| crystal | case | method | remark | result |
|---|---|---|---|---|
| Ga vacancy with added 2 H near the interface of amorphous Al₂O₃ on amorphous InGaZnO₄ | distance from interface 1 into the amorphous InGaZnO₄: 2.2 Å | r2SCAN meta-GGA | one site in one model; shallow levels aren't counted; the passivant doesn't stay bonded at the defect; includes a wider rearrangement of the stack | lowest-formation-energy charge state with the Fermi level at the valence band edge of amorphous InGaZnO₄ 5 e; thermodynamically stable charge state for EF at the a-InGaZnO₄ CBM -1 e |
| O vacancy with 2 N replacing 2 neighboring O near the a-SiO₂/a-InGaZnO₄ interface (model 2) | distance from interface 1 into the amorphous InGaZnO₄: 3.2 Å | HSE06 hybrid DFT | one site in one model; shallow levels aren't counted; involves a charge at which two N have bonded as N2 or its anion; the defect moves or rebonds away from this site; a nearby site is lower; a lower state of another sort isn't counted; includes a wider rearrangement of the stack | lowest-formation-energy charge state with the Fermi level at the valence band edge of amorphous InGaZnO₄ 6 e |
| V_O with added S near the a-HfO₂/a-InGaZnO₄ interface | distance from interface 1 into the amorphous HfO₂: 0.0 Å | r2SCAN meta-GGA | one site in one model; shallow levels aren't counted; the defect moves or rebonds away from this site; includes a wider rearrangement of the stack; a more oxidized form may be more stable | lowest-formation-energy charge state with the Fermi level at the valence band edge of amorphous InGaZnO₄ 6 e; thermodynamically stable charge state for EF at the a-InGaZnO₄ CBM 2 e |